{"formula": "anatase TiO2 co-doped with 1 Er and 1 Ta on Ti sites per 8 formula units", "case": "lowest-energy configuration found, relaxed to zero stress, space group P1, parent anatase axes with a ≤ b, single domain at 0 K and constant strain", "xc": "r2SCAN+rVV10 with PBEsol's Born charges and ε∞", "remark": "this method missed its lab check; the cell is polar, so this may be a frozen ferroelectric's response", "minimum eigenvalue of the total (electronic + ionic) dielectric tensor": 21.6, "middle principal value of the diagonalised static permittivity tensor": 54.9, "highest principal value of the static permittivity tensor": 71.4}
{"formula": "SrZrO3 with the perovskite structure", "case": "coherent (110) layer, biaxial misfit strain u_m = +2%, single Pnma domain, pseudo-cubic axes ordered a ≤ b, strain-clamped response at 0 K", "xc": "r2SCAN+rVV10 with PBEsol's Born charges and ε∞", "remark": "not checked against measurements", "minimum eigenvalue of the total (electronic + ionic) dielectric tensor": 33.6, "middle principal value of the diagonalised static permittivity tensor": 37.4, "highest principal value of the static permittivity tensor": 52.7}
{"formula": "B1 MgO with 1 substitutional Be on the Mg sublattice per 16-formula-unit supercell", "case": "(111) film at +1% biaxial strain, space group Cm, pseudocubic axes a ≤ b ≤ c, single domain at 0 K and fixed strain", "xc": "DFT (LDA)", "remark": "the same calculation in r2SCAN+rVV10 missed its lab check; r2SCAN+rVV10 misses the rise in permittivity seen in real (Be,Mg)O films", "minimum eigenvalue of the total (electronic + ionic) dielectric tensor": 9.88, "middle principal value of the diagonalised static permittivity tensor": 9.99, "highest principal value of the static permittivity tensor": 10.6}
{"formula": "anatase-type TiO2 containing 2 interstitial H and 1 Ti-site Ca for every 8 formula units", "case": "lowest-energy configuration found, relaxed to zero stress, space group P1, parent anatase axes with a ≤ b, single domain at 0 K and constant strain", "xc": "DFT (LDA)", "remark": "the same calculation in r2SCAN+rVV10 missed its lab check", "minimum eigenvalue of the total (electronic + ionic) dielectric tensor": 21.3, "middle principal value of the diagonalised static permittivity tensor": 33.1, "highest principal value of the static permittivity tensor": 35.4}
{"formula": "rutile TiO2 with 2 Ti replaced by La and 1 oxygen vacancy in a supercell of 8 formula units", "case": "most stable of the configurations considered, sp. gr. P1, a ≤ b (ideal rutile axes), single domain at 0 K, cell fixed at its stress-free shape and volume", "xc": "DFT (LDA)", "remark": "the same calculation in r2SCAN+rVV10 missed its lab check; the rutile cell is probably only metastable; the rutile cell is partly reconstructed; undoped rutile TiO2 comes out much too soft", "minimum eigenvalue of the total (electronic + ionic) dielectric tensor": 13.3, "middle principal value of the diagonalised static permittivity tensor": 25.2, "highest principal value of the static permittivity tensor": 30.1}
{"formula": "In-doped rutile TiO2 with 4 In replacing Ti and 2 O vacancies per 8 formula units", "case": "lowest arrangement found, stress-free, space group Imma, the ideal rutile cell's axes a ≤ b, single domain at 0 K and fixed strain", "xc": "DFT-PBEsol", "remark": "the same calculation in r2SCAN+rVV10 missed its lab check; the rutile cell is probably only metastable; undoped rutile TiO2 comes out much too soft", "minimum eigenvalue of the total (electronic + ionic) dielectric tensor": 11.5, "middle principal value of the diagonalised static permittivity tensor": 19.9, "highest principal value of the static permittivity tensor": 27.1}
{"formula": "rutile TiO2 with 1 Er for Ti and 1 interstitial H in 8 formula units", "case": "lowest arrangement found, stress-free, space group P1, the ideal rutile cell's axes a ≤ b, single domain at 0 K and fixed strain", "xc": "r2SCAN+rVV10 with PBEsol's Born charges and ε∞", "remark": "this method missed its lab check; the cell is polar, so this may be a frozen ferroelectric's response; undoped rutile TiO2 comes out much too soft", "minimum eigenvalue of the total (electronic + ionic) dielectric tensor": 31.6, "middle principal value of the diagonalised static permittivity tensor": 73.3, "highest principal value of the static permittivity tensor": 105}
{"formula": "perovskite CaTiO3", "case": "(111) film at 0% biaxial strain, space group Pnma, pseudocubic axes a ≤ b ≤ c, single domain at 0 K and fixed strain", "xc": "DFT (LDA)", "remark": "the same calculation in r2SCAN+rVV10 missed its lab check; functionals disagree over twofold along one direction; functionals disagree on whether it's polar; r2SCAN+rVV10 overestimates undoped CaTiO3's permittivity", "minimum eigenvalue of the total (electronic + ionic) dielectric tensor": 145, "middle principal value of the diagonalised static permittivity tensor": 236, "highest principal value of the static permittivity tensor": 350}
{"formula": "rutile TiO2 with 2 Ti replaced by Al and 1 oxygen vacancy in a supercell of 16 formula units", "case": "lowest-energy configuration found, (110) film epitaxially strained to MoO2, space group P1, ideal rutile axes with a ≤ b, single domain at 0 K and constant strain", "xc": "DFT (LDA)", "remark": "the same calculation in r2SCAN+rVV10 missed its lab check; the rutile cell can't hold a distortion that may lower it; functionals disagree on whether it's polar; for one orientation of the dopants; the cell is polar, so this may be a frozen ferroelectric's response; undoped rutile TiO2 comes out much too soft", "minimum eigenvalue of the total (electronic + ionic) dielectric tensor": 44.7, "middle principal value of the diagonalised static permittivity tensor": 207, "highest principal value of the static permittivity tensor": 298}
{"formula": "perovskite BaTiO3", "case": "(001) film at +1% biaxial strain, space group Amm2, pseudocubic axes a ≤ b, single domain at 0 K and fixed strain", "xc": "DFT-PBEsol", "remark": "the same calculation in r2SCAN+rVV10 missed its lab check; a very soft mode makes the permittivity uncertain normal to the film; functionals disagree over twofold along one direction; the cell is polar, so this may be a frozen ferroelectric's response", "minimum eigenvalue of the total (electronic + ionic) dielectric tensor": 27.4, "middle principal value of the diagonalised static permittivity tensor": 45.7, "highest principal value of the static permittivity tensor": 950}
{"formula": "rutile TiO2 with 2 Ti replaced by Gd and 1 oxygen vacancy in a supercell of 12 formula units", "case": "most stable of the configurations considered, sp. gr. P1, a ≤ b (ideal rutile axes), single domain at 0 K, cell fixed at its stress-free shape and volume", "xc": "r2SCAN+rVV10 with PBEsol's Born charges and ε∞", "remark": "this method missed its lab check; the rutile cell is partly reconstructed; the rutile cell can't hold a distortion that may lower it; the cell is polar, so this may be a frozen ferroelectric's response; undoped rutile TiO2 comes out much too soft", "minimum eigenvalue of the total (electronic + ionic) dielectric tensor": 19.0, "middle principal value of the diagonalised static permittivity tensor": 45.4, "highest principal value of the static permittivity tensor": 74.0}
{"formula": "perovskite KNbO3", "case": "(001) film at +2% biaxial strain, space group Amm2, pseudocubic axes a ≤ b, single domain at 0 K and fixed strain", "xc": "DFT-PBEsol", "remark": "the same calculation in r2SCAN+rVV10 missed its lab check; the cell is polar, so this may be a frozen ferroelectric's response", "minimum eigenvalue of the total (electronic + ionic) dielectric tensor": 16.5, "middle principal value of the diagonalised static permittivity tensor": 24.6, "highest principal value of the static permittivity tensor": 101}